Simulation summary

When Cs2NpI6 (space group Fm-3m) is calculated with MACE-MPA-0+D3(BJ) (machine-learned potential), the atomic volume is 45.3 Å³/atom.

When Co2Ni2GeSi (space group P4mm) is calculated with r²SCAN (remark: doubtful), the atomic volume is 11.6 Å³/atom.

We ran rev-vdW-DF2 on CoTeBr (space group P21/m) and found that its atomic volume is 22.7 Å³/atom.

We ran PET-OMat-S (machine-learned potential) on ZrAl3-type Pd3In ((001)-plane biaxial strain: -0.5%) and found that its atomic volume is 16.4 Å³/atom.